Formula	Space group	System	experiment	Functional	Remark	Result
K$_{2}$CdGeSe$_{2}$S$_{2}$	C2, monoclinic	-	-	HSE06 hybrid DFT	doubtful	mean electron mass 0.52 m_e
TiIrCoGe	I$\bar{4}$m2, tetragonal	(100) surface, 7.7 Å slab	-	DFT (PBEsol)	-	surface energy 2.45 J/m2
Au$_{2}$BrI	P4$_{2}$cm, tetragonal	nanosheet, 1-layer-thick film	-	optB88-vdW	-	calculated smallest direct gap 1.863 eV
Y$_{4}$S$_{3}$O$_{4}$	Amm2, orthorhombic	neutral V$_{Y}$ (site 3 of 3), supercell of 33 atoms	-	r2SCAN meta-GGA	-	mean outward shift of the defect site's first shell of neighbours 0.291 Å; largest shift of a host atom 0.895 Å
SrCoSeO6	P312	(11-20) surface, 7.3 Å film	-	HSE06 hybrid DFT	-	ionization energy 7.94 eV
Sc$_{2}$Fe$_{3}$Al	P6$_{3}$/mmc, hexagonal	(10$\bar{1}$0) surface, 8.6 Å slab	-	DFT (PBEsol)	-	density of states within about 0.2 eV of the Fermi level 1.031 states/eV per atom; spin polarisation near the Fermi level -19.77 %; largest spin moment on one atom 2.241 μB
Ti$_{9}$InGa$_{2}$N$_{3}$	P$\bar{3}$m1, trigonal	-	-	SevenNet-0 (machine-learned potential)	doubtful: the cell and its end members may not have kept one structure	energy of mixing from Ti3InN and Ti3GaN in the Pm-3m structure 5.632 meV/atom
LuLi<sub>2</sub>KSb<sub>2</sub> (11-20)	P-3m1	film thickness 9.2 Å	-	HSE06 hybrid DFT	-	surface energy 0.47 J/m2
ScPdIn$_{2}$	-	(001)-oriented slab, ca. 11 Å thick, in the ordered crystal's own setting	-	optB88-vdW	-	density of states within about 0.2 eV of the Fermi level 0.624 states/eV per atom
AgS$_{2}$	Pa$\bar{3}$, cubic	neutral V$_{Ag}$, supercell of 24 atoms	-	DFT-LDA	-	density of states within about 0.4 eV of the Fermi level 0.450 states/eV per atom
Ni$_{2}$AuInSb	P3m1, trigonal	(11$\bar{2}$0) surface, 6.3 Å slab	-	DFT (PBEsol)	-	work function 4.62 eV
MgCd2HgTe4	R3m	(11-20) surface, 9.2 Å film	-	r²SCAN+D3(BJ)-ATM	doubtful: it includes the strain energy of another functional's geometry	surface energy 0.34 J/m2
AuBiO$_{2}$	P2$_{1}$/m, monoclinic	(010) surface, 10.9 Å slab	-	r2SCAN meta-GGA	-	mean distance to the nearest neighbour 2.043 Å; distance between the film's outermost nuclei 8.988 Å; shortest distance between two atoms 1.991 Å
Mg2NiBr6	C2/m	-	-	r²SCAN+rVV10	doubtful	mean electron mass 1.84 m_e
Y$_{4}$NiPd$_{3}$As$_{4}$	Pm, monoclinic	-	-	r2SCAN meta-GGA	-	energy of formation -1.26 eV/atom
BiSbSeTe$_{2}$	Cm, monoclinic	-	-	r²SCAN+D3(BJ)	-	lattice constant a 22.11 Å; lattice constant b 4.247 Å; lattice constant c 10.50 Å; density 6.914 g/cm³; mean distance to the nearest neighbour 2.997 Å; β of the conventional cell 103.6 °
YRuPO	P4/nmm	neutral O vacancy, 32-atom cell, from the pure elements	-	HSE06 hybrid DFT	doubtful: it includes the strain energy of another functional's geometry	defect formation energy 5.31 eV
HgZn$_{3}$S$_{4}$	P3m1, trigonal	(11$\bar{2}$0) surface, 7.7 Å slab	-	r2SCAN meta-GGA	-	electron affinity 4.03 eV
Ta$_{3}$Mo	P4/nmm, tetragonal	-	-	r2SCAN meta-GGA	-	density of states within about 0.4 eV of the Fermi level 1.059 states/eV per atom
Ba$_{7}$Sb$_{4}$O	C2/m, monoclinic	(001) surface, 9.7 Å slab	-	HISS+SOC	-	calculated band gap 1.66 eV
In$_{2}$Ga$_{3}$P$_{5}$	I$\bar{4}$m2, tetragonal	(100) surface, 7.9 Å slab	Ga0.6In0.4P (alloy, F-43m): band gap 1.85 eV (approximate; 30-35 nm film made by In ion implantation of GaP(111) and annealing)	HSEsol+SOC	-	calculated band gap 1.76 eV
In$_{3}$Ga$_{2}$PAs$_{4}$	Cm, monoclinic	(010) surface, 4.2 Å slab	-	HSE06 hybrid DFT	-	calculated smallest direct gap 2.426 eV
24R-SiC	R3m, rhombohedral	Zn$_{Si}$ (site 1 of 8), 12.5% Zn doping	-	r2SCAN meta-GGA	-	lattice constant a 3.072 Å; lattice constant c 62.17 Å; mean distance from the doped site to its 4 nearest neighbours 2.067 Å; change in volume per atom 2.438 %
EuHg$_{3}$	-	(0001)-oriented slab, around 8 Å in thickness	-	r2SCAN meta-GGA	not the ground state	density of states within about 0.2 eV of the Fermi level 0.724 states/eV per atom; spin polarisation near the Fermi level 13.12 %; largest spin moment on one atom 7.010 μB
CaTl$_{3}$	Pm$\bar{3}$m, cubic	(311) surface, 5.7 Å slab	-	r2SCAN meta-GGA	-	mean distance to the nearest neighbour 3.060 Å; distance between the film's outermost nuclei 3.677 Å; shortest distance between two atoms 2.967 Å
Ta$_{3}$WC$_{3}$	R3m, rhombohedral	neutral V$_{Ta}$ (site 2 of 3), supercell of 28 atoms	-	DFT (PBEsol)	-	density of states within about 0.4 eV of the Fermi level 0.387 states/eV per atom
CaMgAu$_{5}$	I$\bar{4}$m2, tetragonal	-	-	DFT (PBEsol)	-	volume 18.9 Å³/atom
Pd2NiGe4	R-3m	(11-20) surface, 9.6 Å film	-	r2SCAN meta-GGA	-	work function 4.72 eV
tetragonal zircon BiVO$_{4}$	-	-	-	DFT (PBEsol)	-	shear modulus (Hill average) 36.96 GPa; Young's modulus (Hill average) 100.7 GPa; elastic constant C11 198.7 GPa; elastic constant C12 44.57 GPa; elastic constant C13 89.13 GPa; elastic constant C33 284.9 GPa
Ga2Al2AsSb3	P3m1	neutral Sb vacancy (next to 1 Al and 3 Ga), 32-atom cell, from the pure elements	-	r²SCAN+SOC	doubtful: it includes the strain energy of another functional's geometry	defect formation energy 3.23 eV
Fe$_{7}$GaAl$_{4}$	P$\bar{3}$m1, trigonal	-	-	DFT (PBEsol)	-	density of states within about 0.4 eV of the Fermi level 0.822 states/eV per atom; spin polarisation near the Fermi level -30.38 %; shear modulus (Hill average) 74.64 GPa; Young's modulus (Hill average) 192.7 GPa; elastic constant C11 310.7 GPa; elastic constant C12 103.3 GPa
LaPdZn	P31m	Hf substituting for La, 1 in 9	-	HSE06 hybrid DFT	-	substitution energy 1.06 eV